Calculated properties

PBEsol gives monoclinic InGa3N2As2 in Cm (at 3 GPa) a N(E) within ~0.2 eV of EF of 0.091 states/eV per atom.
r2SCAN+rVV10 predicts that cubic Au2CuBi in Fm-3m has a N(E) within ~0.2 eV of EF of 0.484 states/eV per atom and an avg. Fermi velocity vF of 8.488 10⁵ m/s.